DFT results

An O atom (bonded to 3 In and 1 Ga; to 3 In without the defect; 2.81 Å from the defect) at interstitial H (charge +1; as a hydroxyl; nearest metals In at 2.5 Å, In at 2.7 Å, In at 2.7 Å, Ga at 2.7 Å and Ga at 2.8 Å) in amorphous InGaZnO4 was studied in DFT-r2SCAN (remark: not checked against measurements; a learned potential made the glass; without the cell's charged background, about 0.2 eV higher per unit of positive charge; with the core hole its sign may differ), where its initial-state O 1s binding energy relative to the average for oxygen in the defect-free film equals 0.17 eV and its initial-state ΔBE(O 1s) vs. the same atom without the defect equals 0.48 eV.